Computed values

Task: estimate the HSE06 result for a tellurium self-interstitial (Te<sub>i</sub>) in γ-TeO<sub>2</sub>.
Answer: trap level E<sub>t</sub> − E<sub>v</sub> (4+/2+) 1.66 eV, trap depth E<sub>c</sub> − E<sub>t</sub> (4+/2+) 2.59 eV, trap level E<sub>t</sub> − E<sub>v</sub> (2+/0) 2.48 eV, trap depth E<sub>c</sub> − E<sub>t</sub> (2+/0) 1.77 eV, trap level E<sub>t</sub> − E<sub>v</sub> (0/2−) 3.15 eV and trap depth E<sub>c</sub> − E<sub>t</sub> (0/2−) 1.09 eV